HfAg₂As₂O₆ (space group C2/m) / DFT-r2SCAN / E_form -1.7 eV/atom
Ru₄Hf₃Ge (space group Pmmm) / DFT-r2SCAN / E_form -0.7 eV/atom
Ni₆Mg₆Ca (space group Immm) / DFT-r2SCAN / E_form -0.1 eV/atom
CuCaO₂ (space group P2₁/c) / DFT-r2SCAN / E_form -2.0 eV/atom
HgAsP (space group P1̄) / r2SCAN+rVV10 / E_form 0.1 eV/atom
Y6GeTe2Se3 (space group C2/m) / r2SCAN+rVV10 / E_form -1.8 eV/atom
Hf₄Te₅S (space group C2/m) / r2SCAN+rVV10 / E_form -1.0 eV/atom
BeYbH₄ (space group C2/c) / DFT-r2SCAN / E_form -0.5 eV/atom